[r2SCAN-D4//ωB97X-D3(BJ)] product complex of the gas-phase silylation Cu(iPr-amd) + SiH2Cl2 → Cu(SiHCl2) + HiPr-amd, singlet; HiPr-amd: N,N'-diisopropylacetamidine, iPr-amd: N,N'-diisopropylacetamidinate (remark: not checked against measurements): enthalpy change from the free reactants at 298 K = -211.1 kJ/mol
[ωB97M-V//ωB97X-D3(BJ)] reactant complex of the gas-phase ligand exchange Cu(dmap)2 + AlCl3 → Cu(dmap)Cl + Al(dmap)Cl2, doublet; dmap: 1-dimethylamino-2-propoxide (remark: not checked against measurements): enthalpy change from the free reactants at 298 K = -252.6 kJ/mol